CuCo2Ta3 (space group No. 123) | r2SCAN meta-GGA | density of states N(E) averaged over approximately EF ± 0.2 eV: 0.937 states/eV per atom
Mo2TaB2 (space group No. 127), +0.8% biaxial strain in the (001) plane | HISS | density of states N(E) averaged over approximately EF ± 0.2 eV: 0.360 states/eV per atom | strain energy per atom: 3.390 meV/atom | direction-averaged in-plane stress σip (positive for tension): 5.593 GPa
Ca3GeO5 (space group No. 215) | vdW-DF2 | hole eff. mass (directional harmonic avg.): 2.226 mₑ
CrRh4CoAl2 (space group P4/mmm) | DFT-LDA | volume: 13 Å^3/atom
SrRuFeO6 (space group P-31c), -1.5% biaxial strain in the (0001) plane | PBEsol+DMFT | calculated band gap Eg: 0.6 eV
monoclinic WMgO4, -0.5% uniaxial strain along [010] | r2SCAN meta-GGA | calculated direct band gap: 3.833 eV; vs observed: unstrained WMgO4 (wolframite, P2/c): band gap 4.06 eV (direct, optical absorption)
GaNi6Fe5 (space group No. 12) | HSE06 hybrid DFT | magnetic moment per atom: 1.6 μ_B/atom
HfAg2TeO6 (space group No. 146) | HSE06 hybrid DFT | volume: 14 Å^3/atom